Computed values

- La3Cu2Sn2 (Immm), (100) surface, 4.4 Å film: MACE-MPA-0 (machine-learned potential) E_surf 0.83 J/m²
- CoAgCu5 (R3m), (11-20) surface, 3.9 Å film: MACE-MPA-0 (machine-learned potential) E_surf 1.38 J/m²
- GdScSi (I4/mmm), (100) surface, 8.3 Å film: PBEsol E_surf 1.38 J/m²
- W5Mo (P4/mmm, #123), (110) face, 8.9-Å-thick slab: r2SCAN+SOC E_surf 3.48 J/m²
- Rh6Al2B (Fm-3m), (111) surface, 13.5 Å film: r2SCAN E_surf 2.00 J/m²
- BaCaZnAs2 (Cmc21, #36), (110) face, 8.4-Å-thick slab: HSEsol (remark: doubtful: it includes the strain energy of another functional's geometry) E_surf 0.92 J/m²
- NaCdAs (Pnma), (010) surface, 8.9 Å film: PET-MAD-S 1.6 (machine-learned potential) E_surf 0.54 J/m²
- Sr3AuIn3Ge2 (P-62m, #189), (10-10) face, 6.5-Å-thick slab: HSE06 (remark: doubtful: it includes the strain energy of another functional's geometry) E_surf 0.85 J/m²
- AgZnGaSe3 (Cm, #8), (010) face, 10.0-Å-thick slab: r2SCAN E_surf 0.32 J/m²
- Y2CoAg (P4/mmm, #123), (110) face, 9.5-Å-thick slab: r2SCAN (remark: doubtful: it includes the strain energy of another functional's geometry) E_surf 1.18 J/m²
- MgSe2 (C2/m, #12), (001) face, 9.7-Å-thick slab: LDA E_surf 0.59 J/m²
- NiCu3Al3 (R3m, #160), (11-20) face, 6.7-Å-thick slab: LDA (remark: doubtful: it includes the strain energy of another functional's geometry) E_surf 1.64 J/m²